LiNbRhTl [F-43m] by MS0 → hole effective mass (harmonic mean over directions) 0.345 m_0
C14H8N2 [P2_1], external pressure of 1.5 GPa by DFT (LDA) (remark: doubtful: this method may have relaxed the cell to another structure than the given one) → hole effective mass (harmonic mean over directions) 2.195 m_0